Simulation summary

Within HSE06-D3(BJ)//r2SCAN+rVV10, the reaction SnH4(g) + H* → SnH3* + H2(g) (exchange with a surface group; the two bonds swap partners) at a surface Ge atom next to Ge on H/Si(001)-(2×1) (2.36 nm² cell) (remark: not checked against measurements) is found to have a surface reaction barrier from the adsorbed reactant, E_act of 1.80 eV, a TS energy vs. separated reactants of 1.44 eV, a reverse activation barrier measured from the adsorbed final state of 2.28 eV and a ΔE‡_overall, largest rise from any state to a subsequent one, desorption step included of 1.80 eV.
Within DD-r2SCAN, the Cd_C defect in diamond (C) (in its lowest form at each charge) is found to have a relaxation volume of the defect with charge +1, electron chemical potential at the VBM of 14.8 Å³, a charge-state +1 relaxation volume, Fermi level pinned to the conduction band edge of 15.7 Å³, a sensitivity of the defect formation energy to biaxial tensile strain in the (001) plane, charge state +1, electron chemical potential at the VBM of -773 meV/% and a strain derivative of the defect formation energy under uniaxial tension along [110], charge state +1, Fermi level at the VBM of -383 meV/%.
an excess In atom in non-crystalline Al2O3 (charge +3, Fermi level at mid-gap, mean over cells' lowest sites) was studied in r2SCAN+rVV10 on r2SCAN geometries (remark: not checked against measurements; a learned potential made the glass), where its solution energy relative to bulk In equals 1.98 eV and its dissolution energy with respect to a free In atom equals -0.66 eV.
Within r2SCAN on HSE06 geometries, As on Si's site next to Mg on Si's site in alpha-quartz SiO2 (P3221) (charge 0, spin 1/2, about C1 symmetry, nucleus: Si with 4 O at 1.61 to 1.63 Å, 3.77 Å from the atom with the most spin) (remark: HSE06, which gave the structure, may spread the hole too far) is found to have a N↑ − N↓ in the atom's Voronoi cell of -0.001 electrons.
solid Ga(C2H6Se)Cl3 (C2H6Se has SMILES C[Se]C) (molecular crystal, space group Pbcm, 4 formula units per primitive cell) was studied in r2SCAN-D4//rev-vdW-DF2 (remark: the same calculation in rev-vdW-DF2 missed its lab check on differences between like compounds; melting and decomposition are ignored; this method overstates metal-organics' vapor pressures, on average over tenfold), where its log10 vapour pressure (Pa) at 25 °C equals -0.5, its log10 vapour pressure (Pa) at 50 °C equals 0.8, its log10 vapour pressure (Pa) at 100 °C equals 2.8, its log10 vapour pressure (Pa) at 150 °C equals 4.3 and its temperature at which the vapour pressure of the solid reaches 1 Torr equals 355 K.
Within optB88-vdW//rev-vdW-DF2, H2 adsorbed on Ru(10-11) (remark: the same calculation in rev-vdW-DF2 missed its lab check; some starts fell apart, so it may be short-lived) is found to have an energy of adsorption (negative = exothermic) of -0.47 eV.
Within LC-ωPBE-D3(BJ)/SMD//B3LYP-D4, the aqueous-phase hydrolysis of the W-O linkage by water in the WO2(OH)-OWO2OH cluster representing WO3 (3 further explicit waters, in pure water, hydrolysis) (remark: this method missed its lab check; includes the metal's uptake of water; the metal may hold too few waters; forms with a further bridge, which can be much lower, were left out) is found to have a Gibbs free energy of association of the separated reactants into the reactant complex at 25 °C of -38.7 kJ mol⁻¹, a Gibbs free energy of activation for W–O bond cleavage at 25 °C relative to the separated reactants of 11.5 kJ mol⁻¹ and a ΔG of the product complex vs. separated reactants (25 °C) of 0.3 kJ mol⁻¹.
dissociative electron attachment to gas-phase SnO(OH)2 yielding O⁻ and Sn(OH)2 was studied in ωB97M-V//ωB97X-D3(BJ) (remark: not checked against measurements), where its 0 K thermochemical threshold energy equals 0.83 eV.
The N_i defect in monoclinic As2Se3 was studied in r2SCAN+rVV10 with HSE06 band edges (remark: a further charge may be stable; a lower state may be missing), where its most positive stable charge state equals 0.00 e and its lowest value of q among the stable charge states equals -1 e.
tetragonal P42/nmc HfO2 (clamped to the polar phase's (111) plane at +1% biaxial strain, in its own lowest orientation) was studied in r2SCAN+rVV10, where its mass density ρ equals 10.521 g/cm^3 and its effective IR-active phonon frequency equals 119 cm-1.
polar orthorhombic (Pca21) Hf0.75Zr0.25O2 with Ga on 6.25% of the cation sites and compensating vacancies on 1.56% of the O sites (stress-free, one quasi-random Hf23Zr7Ga2O63 cell) was studied in PBEsol, where its mean static relative permittivity at constant strain equals 24.4, its ε_11^S (static, a = long axis) equals 20.8, its ε_22^S (static) equals 25.6 and its static relative permittivity ε_r along the polar c-axis at constant strain equals 26.8.
Within RPBE, a lone Os adatom at an A-type step edge on the Os(0001) surface is found to have an E_step − E_terrace (adatom at the lower step edge) of -1.365 eV.